Simulation summary

Pd2Si in #189, vacancy-mediated migration of Ge, substitutional on the Pd site, paired with V_Pd
functional: DFT (r2SCAN)
remark: this method missed its lab check
extrinsic diffusion activation energy (fixed vacancy concentration): 0.53 eV

HfC in #225, vacancy-mediated migration of Fe, substitutional on the C site, paired with V_C
functional: PBEsol on r²SCAN geometries
remark: the same calculation in r2SCAN missed its lab check
extrinsic diffusion activation energy (fixed vacancy concentration): 1.97 eV

RuSi in Pm-3m, Nb migration by the vacancy mechanism, on Ru's site, paired with a vacancy of Ru
functional: DFT (r2SCAN)
remark: this method missed its lab check; may not be converged with the cell's size; an upper bound
extrinsic diffusion activation energy (fixed vacancy concentration): 3.43 eV

NbC in #225, vacancy-mediated migration of Pd, substitutional on the Nb site, paired with V_Nb
functional: RPBE on r²SCAN geometries
remark: the same calculation in r2SCAN missed its lab check; the ideal crystal is unstable in this method
extrinsic diffusion activation energy (fixed vacancy concentration): 3.61 eV

Mo3Al in Pm-3n, Sb migration by the vacancy mechanism, starting from Sb on Mo's site and a vacancy of Mo, whose lowest pair has Sb moved to Al's site
functional: RPBE on r²SCAN geometries
remark: the same calculation in r2SCAN missed its lab check; an upper bound
extrinsic diffusion activation energy (fixed vacancy concentration): 1.86 eV

Al3Ti in #139, vacancy-mediated migration of Sb, substitutional on the Al site, paired with V_Al
functional: RPBE on r²SCAN geometries
remark: the same calculation in r2SCAN missed its lab check; an upper bound
extrinsic diffusion activation energy (fixed vacancy concentration): 0.55 eV

CoSi2 in #225, vacancy-mediated migration of Sb, substitutional on the Si site, paired with V_Si
functional: PBEsol on r²SCAN geometries
remark: the same calculation in r2SCAN missed its lab check; an upper bound
extrinsic diffusion activation energy (fixed vacancy concentration): 1.31 eV

Al3Ru2 in #139, vacancy-mediated migration of Y, substitutional on the Ru site, paired with V_Ru
functional: DFT (r2SCAN)
remark: this method missed its lab check; an upper bound
extrinsic diffusion activation energy (fixed vacancy concentration): 2.46 eV

W2C in P-31m, Mg migration by the vacancy mechanism, on W's site, paired with a vacancy of W
functional: DFT (r2SCAN)
remark: this method missed its lab check
extrinsic diffusion activation energy (fixed vacancy concentration): 3.11 eV

Ta2N in #162, vacancy-mediated migration of Zn, substitutional on the Ta site, paired with V_Ta
functional: optB86b-vdW on r²SCAN geometries
remark: the same calculation in r2SCAN missed its lab check
extrinsic diffusion activation energy (fixed vacancy concentration): 3.30 eV

CuAl2 in I4/mcm, Y migration by the vacancy mechanism, on Al's site, paired with a vacancy of Al
functional: RPBE on r²SCAN geometries
remark: the same calculation in r2SCAN missed its lab check; an upper bound
extrinsic diffusion activation energy (fixed vacancy concentration): 0.56 eV

NbSi2 in #180, vacancy-mediated migration of W, substitutional on the Nb site, paired with V_Nb
functional: RPBE on r²SCAN geometries
remark: the same calculation in r2SCAN missed its lab check
extrinsic diffusion activation energy (fixed vacancy concentration): 4.94 eV